CHCCHCHO_ads on platinum (111) | rev-vdW-DF2 | d(C_ads–Pt_surf), shortest: 1.99 Å | d(O_ads–Pt_surf), shortest: 2.12 Å | longest C-H bond length in the adsorbate: 1.11 Å | maximum C–C bond distance in the adsorbate: 1.46 Å | intramolecular C–O bond length of the adsorbed species: 1.29 Å